Calculated properties

Calculations on monoclinic C16Co3CrNO14 in P2_1/m (external pressure of 2 GPa) with r²SCAN+rVV10 yield a maximum distance from Co to its first-shell neighbors of 1.882 Å and a dilatation ΔV/V of -10.39 %.